CeScSb (space group #139) by r2SCAN+rVV10 -> volume-specific absorption cross-section σ_abs/V of a small sphere in H₂O (400–700 nm) 12 μm²/μm³, volume-specific absorption cross-section σ_abs/V of a small sphere in H₂O (700–1350 nm) 8.6 μm²/μm³
ThIrGa (space group #189) by DFT (r2SCAN) -> volume-specific absorption cross-section σ_abs/V of a small sphere in H₂O (400–700 nm) 13 μm²/μm³, volume-specific absorption cross-section σ_abs/V of a small sphere in H₂O (700–1350 nm) 5.3 μm²/μm³
Ti7Nb3Ga3Sb3 (space group #189) by DFT (r2SCAN) -> Ga 4p orbital occupancy per atom 2.5, occupied Ga 4p band center relative to the Fermi level -2.56 eV, Sb 5s orbital occupancy per atom 1.4, occupied Sb 5s band center relative to the Fermi level -10.55 eV, Sb 5p orbital occupancy per atom 3.6, occupied Sb 5p band center relative to the Fermi level -3.93 eV
Hf2Ni3Al (space group #194) by DFT (r2SCAN) -> shortest Ni–Al bond length 2.45 Å, shortest Ni–Ni bond length 2.45 Å, shortest Hf–Ni bond length 2.80 Å
La2CuAg2 (space group #38) by DFT (r2SCAN) -> real relative permittivity (n² − k²) at 633 nm -8.8, imaginary part of the dielectric function at 633 nm 9.4
La2Pd4CuSi3 (space group #115) by DFT (r2SCAN) -> real relative permittivity (n² − k²) at 633 nm -2.3, imaginary part of the dielectric function at 633 nm 11
Ba2NiRh2 (space group #71) by DFT (r2SCAN) -> modulus of rigidity (G) 19.9 GPa, Young's modulus (Y) 53.9 GPa, Poisson's ratio 0.36, ρ 7.63 g cm⁻³, bulk modulus 59.9 GPa, universal elastic anisotropy (AU) 0.90
Ba3Cu11 (space group #71) by DFT (r2SCAN) -> volume-specific absorption cross-section σ_abs/V of a small sphere in H₂O (400–700 nm) 24 μm²/μm³, volume-specific absorption cross-section σ_abs/V of a small sphere in H₂O (700–1350 nm) 5.5 μm²/μm³
tetragonal red lead by DFT (r2SCAN) -> electron DOS mass mde 0.40 mₑ, 300 K effective density of conduction-band states NC 6.4e+18 cm^-3, energy difference between the first and second conduction bands 0.96 eV, effective mass of a hole (m*h) 1.7 mₑ, effective hole mass for density of states calculations 3.2 mₑ, NV (300 K) 1.4e+20 cm^-3
La3Ni2Rh7 (space group R-3m) by DFT (r2SCAN) -> width of the hyperbolic region 0.00 eV, mean interband ε″ (800–2500 nm) 58
Cr2MnC (space group #63) by DFT (r2SCAN) -> avg. Bader vol. (Cr) 10.2 Å^3, avg. Bader vol. (Mn) 10.9 Å^3, avg. Bader vol. (C) 9.4 Å^3
Sc2Zn (space group Cmcm) by DFT (r2SCAN) -> formation energy -0.25 eV/atom
Ti6Sn2P (space group #189) by DFT (r2SCAN) -> electric field gradient Vzz at Sn 13.9 ×10²¹ V/m², quadrupole asymmetry parameter for tin 0.00, electric field gradient Vzz at P -2.01 ×10²¹ V/m², quadrupole asymmetry parameter for phosphorus 0.00
MoMnNi2P4 (space group #25) by DFT (r2SCAN) -> shortest Ni–P bond length 2.25 Å, shortest Mn–P bond length 2.30 Å, shortest Mo–P bond length 2.46 Å
Hf5Mn4Rh (space group P4/mmm) by DFT (r2SCAN) -> ρλ along the worst axis 81.4 ×10⁻¹⁶ Ω m²
Li3As11 (space group Cm) by DFT (r2SCAN) -> electron effective mass along a direction 2° from [100] 0.27 mₑ, electron effective mass at 2° from the normal to the ab plane 0.28 mₑ, effective mass of electrons along the crystallographic b axis 0.41 mₑ
C12H20N2O2S (space group #4) by r2SCAN with spin–orbit coupling -> spin splitting of the valence band 9 meV, SOC-induced conduction-band spin splitting 0.00 meV
Pd3CrTe8 (space group C2/m) by r2SCAN+rVV10 -> Pd 4d orbital occupancy per atom 9.1, occupied Pd 4d band center relative to the Fermi level -3.82 eV, Cr 3d orbital occupancy per atom 4.9, occupied Cr 3d band center relative to the Fermi level -2.15 eV, Te 5s orbital occupancy per atom 1.9, occupied Te 5s band center relative to the Fermi level -11.55 eV
Rb2NaInBi2 (space group #72) by r2SCAN+rVV10 -> calculated smallest direct band-gap energy Eg,dir 0.54 eV, calculated band-gap energy (incl. SOC) 0.05 eV
Rb2AgCrCl6 (space group #164) by r2SCAN+U+rVV10 -> calculated energy band gap 1.92 eV
Ta3VRu2 (space group #123) by DFT (r2SCAN) -> formation energy -0.36 eV/atom
AgGe5Te6 (space group #12) by r2SCAN+rVV10 -> density of states at the Fermi energy including spin-orbit interaction 0.40 per eV per atom
Ca2GeSe3 (space group Immm) by r2SCAN+rVV10 -> effective mass of electrons along the crystallographic b axis 0.059 mₑ, conduction-band effective mass along a 1.4 mₑ, me* along c 8.6 mₑ
Rh5AuGa4 (space group #123) by DFT (r2SCAN) -> ħω_p (intraband, unscreened) 4.28 eV, minimum Drude plasma frequency over polarization directions 3.57 eV, lowest bulk plasmon energy 18.40 eV, solar absorptance at zero transmittance 44 %, light transmittance τv of a 10 nm layer 24 %, width of the hyperbolic region 0.00 eV